When WPt2 (Immm, No. 71) (+3% biaxial strain in (001), no Poisson relaxation) is calculated with PET-OMAD-S (machine-learned potential) (remark: without LO-TO splitting), the highest zone-center phonon frequency is 178 cm-1.

We ran LDA on bromosilane (SiH3Br) (Cmc21, No. 36) (pressure: 2 GPa) (remark: without LO-TO splitting) and found that its highest zone-center phonon frequency is 2214 cm-1.

When alpha′-Ag3In (Pm-3m, No. 221) (-0.5% axial strain in the [111] direction) is calculated with PET-OMAD-S (machine-learned potential) (remark: without LO-TO splitting), the highest zone-center phonon frequency is 158 cm-1.

We ran PBEsol on YCu2GeAs (I4mm, No. 107) (lattice parameters set to YRu2GeAs values) (remark: without LO-TO splitting) and found that its highest zone-center phonon frequency is 260 cm-1.